Calculated properties

Q: What does r2SCAN+rVV10 give for single Zn atom on freestanding 1H-MoTe2 monolayer with an Te divacancy formed by removing the top and bottom Te atoms of one column (where it lands)?
A: The Bader charge of Zn is 0.18 e, the Hirshfeld moment of Zn is 0.00 μB, the net spin moment is 0.0 μB and the shortest Zn-Mo distance is 2.56 Å.

Task: estimate the r2SCAN result for vacancy-assisted Zn migration in titanium silicide (TiSi) (space group Pnma, #62) (on Si's site, paired with a vacancy of Si, axes b < c < a).
Answer: Bader charge of Zn (in the lowest state) -0.94 e, magnetic moment of Zn (in the lowest state) 0 μB, relaxation volume (in the lowest state) -0.7 Å³, shortest Zn-Si distance (in the lowest state) 2.38 Å and shortest Zn-Ti distance (in the lowest state) 2.61 Å

Task: estimate the r2SCAN result for interstitial Zn in amorphous HfO2 (charge +2, mean over cells' lowest sites) (remark: a learned potential made the glass).
Answer: Bader charge of Zn 1.32 e and net spin moment 0.0 μB

Q: What does r2SCAN on r2SCAN+rVV10 geometries give for a surface Zn atom (bonded to 3 O, and to 3 F of the adsorbate; 1.5 Å below the adsorbate-free surface's top heavy atom) beside reacted MoF6 (turned into F6MoO (with O from the slab, on Zn)) on wurtzite ZnO(10-10) hydroxylated to 3.0 terminal and 3.0 bridging OH plus 3.0 adsorbed H2O per nm² (coverage 0.75 per nm²) (remark: other products may be lower)?
A: The Bader charge of Zn (ground state) is 1.39 e and the Bader charge of Zn (with the core hole, counting its charge) is 2.01 e.

Q: What does r2SCAN give for interstitial Zn in amorphous W2C (relaxed from the largest voids, mean over sites) (remark: a learned potential made the glass)?
A: The Bader charge of Zn (at rest) is 0.05 e, the Bader volume of Zn (at rest) is 10.9 Å³, the magnetic moment of Zn (at rest) is 0 μB and the distance from Zn to its nearest atom (at rest) is 2.14 Å.

Q: What does r2SCAN give for migration of the Zn interstitial in tungsten carbide (WC) (space group P-6m2, #187)?
A: The Bader charge of Zn (in the lowest state) is 0.06 e, the magnetic moment of Zn (in the lowest state) is 0 μB, the relaxation volume (in the lowest state) is 14.4 Å³, the shortest Zn-C distance (in the lowest state) is 1.86 Å and the shortest Zn-W distance (in the lowest state) is 2.34 Å.